Computed values

Formula; Theory; Remark; Adsorption energy E_ads (negative = bound) [eV]; Formation energy ΔEf with respect to gaseous HCl, SiH₄, HBr and H₂ [eV]
SiBr3Cl adsorbed on Si-terminated ZrSi2(021) (axes c < a < b); rev-vdW-DF2; this method missed its lab check; -0.48; -3.51